First-principles data

Formula & Space group & Method & Result \\
\hline
intermetallic RuIrGa₂ & P4/mmm, no. 123 & r2SCAN & interband ε2 (3 eV) 12; interband ε2 (5 eV) 7.0 \\
intermetallic V₆CrAl & Pm3̄, no. 200 & r2SCAN & interband ε2 (0.5 eV) 105; interband ε2 (0.75 eV) 75; interband ε2 (1 eV) 67; interband ε2 (1.25 eV) 52; interband ε2 (1.5 eV) 43; interband ε2 (2 eV) 29 \\
intermetallic TiNbMn₂ & P4/mmm, no. 123 & r2SCAN & interband ε2 (0.5 eV) 33; interband ε2 (0.75 eV) 26; interband ε2 (1 eV) 14; interband ε2 (1.25 eV) 18; interband ε2 (1.5 eV) 21; interband ε2 (2 eV) 30 \\
palladium bismuth antimonide (PdBiSb) & Pmn2₁, no. 31 & r2SCAN+rVV10 & interband ε2 (0.5 eV) 43; interband ε2 (0.75 eV) 41; interband ε2 (1 eV) 34; interband ε2 (1.25 eV) 32; interband ε2 (1.5 eV) 34; interband ε2 (2 eV) 31 \\
La₄SSbTe₂ & P2/m, no. 10 & r2SCAN+rVV10 & interband ε2 (3 eV) 6.6; interband ε2 (5 eV) 8.0 \\
lithium plutonium nitride (LiPuN₂) & I4₁/amd, no. 141 & r2SCAN & interband ε2 (0.5 eV) 26; interband ε2 (0.75 eV) 9.2; interband ε2 (1 eV) 11; interband ε2 (1.25 eV) 6.9; interband ε2 (1.5 eV) 5.9; interband ε2 (2 eV) 4.6 \\
Y4As2TeSe & P2/m & r2SCAN+rVV10 & interband ε2 (0.5 eV) 7.9; interband ε2 (0.75 eV) 2.7; interband ε2 (1 eV) 6.8; interband ε2 (1.25 eV) 4.8; interband ε2 (1.5 eV) 2.5; interband ε2 (2 eV) 1.8 \\
intermetallic YPd₂Cu₃ & P6/mmm, no. 191 & r2SCAN & interband ε2 (3 eV) 11; interband ε2 (5 eV) 5.5 \\
intermetallic VRhIr₂ & Amm2, no. 38 & r2SCAN & interband ε2 (0.5 eV) 51; interband ε2 (0.75 eV) 43; interband ε2 (1 eV) 38; interband ε2 (1.25 eV) 47; interband ε2 (1.5 eV) 54; interband ε2 (2 eV) 58 \\
Ba3Ag4Zn4 & Immm & r2SCAN & interband ε2 (3 eV) 3.4; interband ε2 (5 eV) 3.4 \\
barium platinum gold nitride (Ba₂PtAuN) & P4/mmm, no. 123 & r2SCAN+rVV10 & interband ε2 (3 eV) 3.2; interband ε2 (5 eV) 5.6 \\
intermetallic YPd₇Zn₅ & Imm2, no. 44 & r2SCAN & interband ε2 (0.5 eV) 130; interband ε2 (0.75 eV) 59; interband ε2 (1 eV) 39; interband ε2 (1.25 eV) 26; interband ε2 (1.5 eV) 21; interband ε2 (2 eV) 17 \\